Simulation summary

SiCN etching by aqueous HF2⁻ plus NH4⁺ (cluster Si(CH3)(NH2)2-NHSiH3, Si-N bond broken) (3 extra explicit H2O, [preassociated etchant] = 1 M, associative mechanism) was studied in r2SCAN-D4/SMD//B3LYP-D4 (remark: this method missed its lab check), where its product-complex free energy at 25 °C, referenced to the free reactants equals -50.5 kJ mol⁻¹. Within r2SCAN on HSE06 geometries, Si on Hf's site next to W on Hf's site in monoclinic HfO2 [P21/c] (charge -2, spin 1, about C1 symmetry, nucleus: Hf with 7 O at 2.07 to 2.22 Å, 3.16 Å from the atom with the most spin) (remark: hardly checked against measurements for such a metal; may be spin-contaminated; the isotropic part lacks core polarization) is found to have a ¹⁷⁷Hf isotropic hyperfine parameter a_iso of 10.6 MHz and an axial part (A∥ − A_iso)/2 of the ¹⁷⁷Hf hyperfine tensor of 0.14 MHz. The band of the symmetric C-H stretch of CH3 bonded to O (2 modes per cell) at the reacting site after the step O-H* + SiPh(OMe)3 → O-SiPh(OMe)2* + MeOH on hydroxylated α-Al2O3(0001) (15.3 bridging OH/nm²) (simulation cell of 1.4 nm²) was studied in r2SCAN+rVV10 (remark: not checked against measurements; the product may have lower forms), where its absolute IR intensity A per cell (E-field perpendicular to the surface) equals 53 km/mol. HI adsorbed on the Rh(111) surface precovered with 11.9 × 10^14 F atoms/cm² (A = 1.01 nm²) was studied in rev-vdW-DF2 (remark: an adsorbed state may be short-lived), where its nearest-neighbour I_ads–Rh_surf distance equals 2.65 Å and its d(I–H) in the adsorbate equals 1.65 Å. A surface Ta atom (bonded to 10 Ta, and to F of the adsorbate; 0.1 Å above the adsorbate-free surface's top heavy atom; one of 5 alike) beside reacted SF6 (split into FS (on Ta) and 5 × F (on Ta)) on pristine Ta(110) (surface coverage 0.81 nm⁻²) was studied in r2SCAN ΔSCF on r2SCAN+rVV10 geometries (remark: its lab check passed, but had no case like this; other products may be lower), where its Ta 4f7/2 core-level binding energy (CLBE, Fermi-level reference, aligned to one measured peak) equals 22.25 eV, its Ta 4f7/2 CLS relative to the substrate component equals 0.69 eV, its Ta 4f7/2 CLS in the initial-state approximation, relative to the substrate peak equals 0.79 eV and its final-state component of the Ta 4f7/2 CLS (referenced to the substrate line) equals -0.10 eV. Within LAK ΔSCF on r2SCAN geometries, an In atom (with a share of the trapped electrons; neighbours O at 2.06, 2.22, 2.23 and 2.37 Å; nearest metal In at 2.93 Å; 1.95 Å from the defect) at an O vacancy holding one H (charge -1; as H on metal; the missing O was bonded to 3 In; nearest metals In at 1.7 Å, In at 1.9 Å, In at 2.3 Å, Zn at 3.0 Å and In at 3.8 Å) in In-Zn-O in the amorphous phase (In:Zn at. ratio 5:1) (remark: not checked against measurements; a learned potential made the glass; it may ionize in a larger cell; metals trap two of the electrons, and in HSE06 such forms are almost never as stable as charge +1; without the cell's charged background, about 0.2 eV higher per unit of positive charge) is found to have a ΔBE(In 3d) relative to the In mean in the defect-free film of -0.50 eV. Within HSE06-D3(BJ)//r2SCAN+rVV10, the etch step (*Ge)(*GeH)2GeH + N2O(g) → (*GeH)2GeH-O-*Ge + N2(g) (N2O inserting O into the Ge-Ge back bond) on Ge(110) surface with each topmost Ge atom bonded to one H atom (in-plane cell area of 1.36 nm²) (remark: not checked against measurements) is found to have an E_ads of the reactant (negative if bound) of -0.14 eV, a relative energy of the separated products (separated reactants = 0) of -2.37 eV, a relative energy of the adsorbed product state (separated reactants = 0) of -2.47 eV and an energy required to desorb the volatile reaction product of 0.10 eV. Within r2SCAN+rVV10, the band of the rock of CH3 bonded to N (mixed with the antisymmetric deformation of CH3 bonded to N; the highest in wavenumber of 3 such; 3 modes per cell) at the reacting site after the step La-O-H* + Hf(NMe2)4 → La-O-Hf(NMe2)3* + HNMe2 (earlier: LaCp3 binds at O-H and loses Cp as CpH, then H2O replaces the grafted group's Cp with OH, releasing CpH (twice)) on OH-terminated α-cristobalite SiO2(101) with 4.9 single Si-OH groups per nm² (simulation cell of 1.6 nm²) (remark: such values missed their lab check in r2SCAN+rVV10; other bonds also changed, which the equation doesn't show; the product may have lower forms) is found to have a harmonic frequency ω of the band's lowest-frequency mode of 1257 cm⁻¹, a harmonic frequency ω of the band's highest-frequency mode of 1279 cm⁻¹, a harmonic frequency (E ⊥ surface) of 1259 cm⁻¹ and a ν̃_harm for in-plane polarised light of 1276 cm⁻¹. An ordered monolayer of the phosphonic acid C18H39O3P (R-PO(OH)2 → RPO3* + H2, R = octadecyl) on pristine Co(0001) (packing density 3.81 molecules/nm², 1 per supercell) was studied in BEEF-vdW on rev-vdW-DF2 geometries (remark: this kind of calculation missed its lab check; such changes were mostly too negative), where its work function change upon coating equals -0.58 eV. Within r2SCAN, an ordered alloy with Hf on 1 of 16 Ru sites in Ru [P63/mmc] (neutral Ru15Hf cell of symmetry P-6m2, in tension along [0001], other stresses relaxed) (remark: run without spin, though a magnetic state lies lower at the highest stress) is found to have a [2-1-10] lateral strain at a longitudinal tensile strain of 1% of -0.2 %, a [2-1-10] lateral strain at a longitudinal tensile strain of 2.5% of -0.6 %, a [2-1-10] lateral strain at a longitudinal tensile strain of 5% of -1.1 %, a [2-1-10] lateral strain at a longitudinal tensile strain of 7.5% of -1.5 %, a [2-1-10] lateral strain at a longitudinal tensile strain of 10% of -1.9 % and a [2-1-10] lateral strain at a longitudinal tensile strain of 12.5% of -2.4 %. Within PBEsol ΔSCF on r2SCAN+rVV10 geometries, an O atom (in CO; bonded to C) of reacted CO (inserted into a surface Si-Si bond) on bare silicon (111) in the adatom and rest-atom (2×2) reconstruction (surface coverage 0.65 nm⁻²) (remark: the real surface's full reconstruction is left out; other products may be lower; less sure, as electrons probably drifted into a level that the hole pulls down) is found to have an O 1s BE (vs. E_vac of the adsorbate-free surface, one-point calibration to experiment) of 535.92 eV. Within G0W0@ωB97X-D3(BJ)//ωB97X-D3(BJ), gaseous W(CO)3(N2) (name: tricarbonyl(dinitrogen)tungsten) (remark: not checked against measurements) is found to have a BE of occupied level 7 (levels counted from the highest, degeneracies grouped) of 16.4 eV, a BE of occupied level 8 (levels counted from the highest, degeneracies grouped) of 17.0 eV, a BE of occupied level 9 (levels counted from the highest, degeneracies grouped) of 17.9 eV, a BE of occupied level 10 (levels counted from the highest, degeneracies grouped) of 18.3 eV, a BE of occupied level 11 (levels counted from the highest, degeneracies grouped) of 20.4 eV and a BE of occupied level 12 (levels counted from the highest, degeneracies grouped) of 33.5 eV. N on O's site next to Zn on Sn's site in rutile SnO2 [P42/mnm] (in its lowest form at each charge) was studied in HSE06 (remark: the supercell may bias an open shell's anisotropy; not checked against measurements), where its formation energy shift per percent of tensile biaxial (001) strain, q = +2, at EF = EV equals -109 meV/%, its strain derivative of the defect formation energy for uniaxial stress along [100] (tensile strain positive), charge state +2, EF at the VBM, minimum over defect orientations equals -37 meV/% and its upper limit over orientations of the formation energy vs. tensile strain slope, uniaxial stress along [100], charge +2, Fermi energy at the valence band edge equals -8 meV/%. Hf(NH3)Cl3 adsorbed on Hf/N-terminated HfN(100) was studied in RPBE//rev-vdW-DF2 (remark: the same calculation in rev-vdW-DF2 missed its lab check), where its ΔEf [Hf(s), HCl(g), NH3(g), H2(g) reference] equals -6.14 eV. the formation of NO* and N* from N2O* on the Mo(110) slab with Cp preadsorbed at a surface density of 2.3 nm⁻² (A = 1.75 nm²) was studied in harmonic transition-state theory on optB88-vdW//rev-vdW-DF2 (remark: the same calculation in rev-vdW-DF2 missed its lab check on clean surfaces' barriers), where its log10 of the reverse reaction rate per site in s⁻¹ at unit coverages and 300 °C equals -8.3 and its log10 of the probability of reaction per impinging gas molecule at 300 °C, provided the layer does not block it equals 0.0. tetragonal (P42/nmc) Hf0.5Zr0.5O2 with Ta on 12.5% of the cation sites and N on 6.25% of the anion sites (stress-free, one quasi-random Hf14Zr14Ta4O60N4 cell) was studied in r2SCAN (remark: the same calculation in r2SCAN+rVV10 missed its lab check), where its energy relative to the polar o-phase (Pca2_1) equals 52.6 meV per formula unit. Within ωB97X-D3(BJ), the product complex (PC) for the abstraction RuCl2(CO)3(g) + CH3(g) → RuCl(CO)3(g) + CH3Cl(g) (spin multiplicity 2) is found to have a d(Ru–Cl) for the bond broken by the reaction of 2.66 Å, a Ru-Cl Mayer bond order (bond broken by the reaction) of 0.35, a C–Cl distance (bond formed in the reaction) of 1.78 Å and a C-Cl Mayer bond order (bond formed by the reaction) of 0.91. Within r2SCAN+rVV10, monoclinic (P21/c) Hf0.75Zr0.25O2 with Ti on 6.25% of the cation sites (stress-free, one quasi-random Hf23Zr7Ti2O64 cell) (remark: not checked against measurements) is found to have a mean electronic dielectric constant of 4.78. Within r2SCAN-D4//ωB97X-D3(BJ), the gas-phase oxidative addition of N2H4 to RhH(CO)3 to form RhH(NH2)2(CO)3 (remark: the same calculation in ωB97M-V missed its lab check on transition metals' reaction enthalpies) is found to have an enthalpy change of the reaction at 298 K of -27.3 kJ mol⁻¹. A Ga atom (bonded to 4 O; 3.44 Å from the defect) at interstitial H (charge -1; as H on metal; nearest metals In at 1.8 Å, In at 2.1 Å, Zn at 2.2 Å, Zn at 2.4 Å and Zn at 3.2 Å) in a-InGaZnO (In:Ga:Zn = 1:1:4) was studied in r2SCAN (remark: not checked against measurements; a learned potential made the glass; usually not the lowest form at this charge; without the cell's charged background, about 0.2 eV higher per unit of positive charge; with the core hole its sign may differ), where its Ga 1s binding energy shift in the initial-state approximation, relative to the Ga mean in the pristine film equals -0.31 eV and its Ga 1s BE shift (initial state only, same atom, defective minus pristine) equals 0.01 eV. One impact of a neutral 50 eV Ar atom on bare Cu(111) (incident at 55° from the normal, on a line that passes 1.26 Å from Cu at the top and 0.38 Å from Cu at the top, slab at 0 K, depths below the host's highest atom, negative above it) was studied in r2SCAN molecular dynamics (remark: one trajectory, not a mean), where its projectile depth after 0.8 fs equals -3.83 Å, its projectile depth after 5 fs equals -3.46 Å, its projectile depth after 9.2 fs equals -3.09 Å, its projectile depth after 13.4 fs equals -2.71 Å, its projectile depth after 17.6 fs equals -2.34 Å and its projectile depth after 21.8 fs equals -1.98 Å. The etch step Cl2(g) → Cl (on 1 O) + Cl (on 1 W) (Cl2 breaking its Cl-Cl bond) on uncovered monoclinic WO3 (001) (cell area 1.08 nm²) was studied in r2SCAN+rVV10, where its ΔZPE of activation from the adsorbed state equals -0.01 eV, its ZPE correction to ETS (referenced to separated reactants) equals 0.02 eV, its ZPE correction to E_ads before reaction equals 0.02 eV and its ΔE_ZPE for the reaction, from isolated reactants to product equals 0.04 eV. oxygen vacancy near the interface of silicon (001) with HfSiO4 (0.7 Å into the amorphous HfSiO4 from interface 2, the lower (001) face of Si against HfSiO4, total charge +1, reaction: H in the O vacancy → the vacancy + H on a nearby anion) was studied in HISS (remark: one path at one site in one model; not checked against measurements), where its activation barrier in the forward direction equals 2.28 eV, its Ea,rev equals 1.15 eV and its reaction energy, ΔE equals 1.13 eV. Within r2SCAN-D4//ωB97X-D3(BJ), the pre-reaction complex of the gas-phase protonolysis Sn(N(CH3)2)4 + CH3OH → Sn(N(CH3)2)3(CH3O) + HN(CH3)2 (singlet state) (remark: not checked against measurements) is found to have an enthalpy change from the free reactants at 298 K of -33.7 kJ mol⁻¹.